- N segregated at the Σ7 (21-30)[0001] symmetric tilt grain boundary in hcp Ru, A = 0.61 nm² per solute: RPBE (remark: the same calculation in r2SCAN missed its lab check) segregation energy at the most stable site, relative to an interstitial site in bulk Ru (negative = favorable segregation) -1.58 eV
- Mo(110) surface reaction step MoOCl3(s) + SiH3(s) → MoOCl2(s) + SiH3Cl(s), with (s) denoting an adsorbed surface species: RPBE//rev-vdW-DF2 (remark: this method puts whole depositions too far uphill) reaction energy at infinite separation of the adsorbed species 0.18 eV
- Ti(CH3)(NH)Cl3* dissociation into Ti(CH3)Cl3* and NH* on the N/Ti-terminated TiN(100) surface: optB88-vdW//rev-vdW-DF2 (remark: this method puts whole depositions too far uphill) reaction energy at infinite separation of the adsorbed species 0.46 eV
- In2O3 (amorphous), O atom (bonded to 4 In; 3.08 Å from the defect) at an O vacancy (charge 0; the missing O was bonded to 3 In; nearest metals In at 1.7 Å, In at 2.0 Å, In at 2.6 Å, In at 3.8 Å and In at 3.8 Å): LAK on r2SCAN geometries (remark: such values missed their lab check; a learned potential made the glass; it may ionize in a larger cell) NQCC C_Q for ¹⁷O -1.74 MHz
- TiC (titanium carbide) [Fm-3m], dissolved Co, chemical-potential range limited by precipitation of the pure elements or by vacancies forming spontaneously, without other compounds as competing phases: RPBE on r2SCAN geometries (remark: the same calculation in r2SCAN missed its lab check; this route is in doubt) equilibrium activation energy for diffusion by the Ti vacancy mechanism, relative to its most stable site (Ti-rich limit) 8.63 eV, Q (V_C mechanism, equilibrium, Ti-rich, from the most stable site) 2.38 eV, Q (V_Ti mechanism, equilibrium, C-rich, from the most stable site) 8.13 eV, equilibrium activation energy for diffusion by the C vacancy mechanism, relative to its most stable site (C-rich limit) 3.88 eV
- an isolated pair of neutral Fe and Kr atoms, lowest electronic state found, spin-unrestricted: scalar-relativistic r2SCAN difference between the numbers of majority- and minority-spin electrons at 2 Å 4, difference between the numbers of majority- and minority-spin electrons at 2.2 Å 4, difference between the numbers of majority- and minority-spin electrons at 2.4 Å 4, difference between the numbers of majority- and minority-spin electrons at 2.6 Å 4, difference between the numbers of majority- and minority-spin electrons at 2.8 Å 4, difference between the numbers of majority- and minority-spin electrons at 3 Å 4
- Mo(CO)4(N2)(g) dissociating to Mo(CO)3(N2)(g) and CO(g): PBE0-D3(BJ)//ωB97X-D3(BJ) (remark: not checked against measurements) BDE(0 K) 1.67 eV
- Ga2O3 (amorphous), 12 O atoms (those within 4 Å of the defect) at interstitial H (charge -1; as H on metal; nearest metals Ga at 1.6 Å, Ga at 2.5 Å, Ga at 2.6 Å, Ga at 2.8 Å and Ga at 3.7 Å): r²SCAN (remark: not checked against measurements; a learned potential made the glass; usually not the lowest form at this charge; includes a lasting rearrangement of the glass; without the cell's charged background, about 0.2 eV higher per unit of positive charge) average initial-state O 1s core-level binding energy shift relative to the same atoms in the defect-free structure -0.27 eV
- zinc blende Si0.5Ge0.5, silicon monovacancy adjacent to phosphorus replacing germanium, an ordered alloy, charge -2, spin 1/2, about Cs symmetry, nucleus: Si with 4 Ge at 2.41 to 2.47 Å, 2.47 Å from the atom with the most spin, mean of 2 alike: HSE06 (remark: the isotropic part lacks core polarization) ²⁹Si A-tensor principal component of least magnitude -51.8 MHz, ²⁹Si A-tensor principal component of second-largest magnitude -54.0 MHz, silicon-29 hyperfine interaction along the principal axis of strongest coupling -75.1 MHz
- antipolar orthorhombic (Pbca) Hf0.5Zr0.5O2 with Al on 6.25% of the cation sites and compensating vacancies on 1.56% of the O sites, clamped to the polar phase's (001) plane at +2% biaxial strain, in its own lowest orientation, one quasi-random Hf15Zr15Al2O63 cell: HSE06 on r2SCAN+rVV10 geometries (remark: not checked against measurements) shift of the highest occupied level from its position in the polar Pca2_1 film, using anion alignment 0.03 eV, CBM position referenced to the CBM of the polar Pca21 film, using anion alignment 0.27 eV
- AlEt3 adsorbed on bare rutile SnO2(110), coverage 0.78 per nm², reacted: split into AlC2H5 (on O) and C4H10 (unbound), 2 Al-C bonds opened and 1 C-C bond formed: rev-vdW-DF2//r2SCAN+rVV10 (remark: not checked against measurements; electrons probably enter the slab's conduction band, so it's sensitive to the cell and method; depends on the slab's thickness; counts from the monomer, though the vapour can be largely dimers; other products may be lower) reactive chemisorption energy, gas-phase reference (negative = exothermic) -4.90 eV
- gas-phase reaction HfCp2Cl2 + SiF(OH)(OSiH3)2 → Hf(OSiF(OSiH3)2)Cp2Cl + HCl, second reactant: a molecular model of a silanol beside a fluoride; surface modeled: silica: ωB97X-D3(BJ) reacting Hf-Cl bond length in reactant 1 2.41 Å, Mayer bond index for the Hf-Cl bond that reacts in the first reactant 1.03, Hf Hirshfeld charge (first reactant) 0.51 e, r(H-O) for the reacting bond of reactant 2 0.96 Å, BO_Mayer(H–O) of the reacting bond in reactant 2 0.93